Calculated properties

Calculations on H2 adsorbed on amorphous SiO2 with 4.1 OH per nm², carrying the product of O-H* + MoOCl4 → O-MoOCl3* + HCl (1.45 nm² cell) with transition-state theory on rev-vdW-DF2//r²SCAN+rVV10 (remark: not checked against measurements; one patch of a glass that a learned potential made; the slab has a lower form) yield a log10 k_des (k_des in s⁻¹) for desorption of the intact molecule at 150 °C of 12.1, a log10 k_des (k_des in s⁻¹) for desorption of the intact molecule at 250 °C of 11.9, a log10 k_des (k_des in s⁻¹) for desorption of the intact molecule at 350 °C of 11.8 and a log10 k_des (k_des in s⁻¹) for desorption of the intact molecule at 450 °C of 11.7.

Calculations on tricarbonyl(trimethylenemethane)ruthenium adsorbed on a full inhibitor layer of butyltrihydroxysilane (bound by Si(nBu)(OH)3 + NH2* → SiC4H11O3* + NH3; 3.4 per nm²) on amorphous Si3N4 film surface with NH2 and NH site densities of 4.3 and 4.3 nm⁻², respectively (1.16 nm² cell) with transition-state theory on r²SCAN+rVV10 (remark: not checked against measurements; one patch of a glass that a learned potential made; the slab has a lower form; with estimated vibrations) yield a log10 k_des (k_des in s⁻¹) for desorption of the intact molecule at 150 °C of 12.4.